DFT results

[r2SCAN+rVV10] bare W(110), tetrakis(dimethylamido)zirconium adsorbed on a full inhibitor layer of acetylacetone (enol) (bound by Hacac → C5H7O2* + ½ H2; 2.7 per nm²), less one molecule per cell,, 1.48 nm² cell: minimum N(molecule)–W(surface) distance = 2.38 angstrom, precursor Zr height above the top non-hydrogen atom of the undisturbed layer = 1.4 angstrom, net charge of the adsorbed molecule by Bader charge analysis = -0.01 e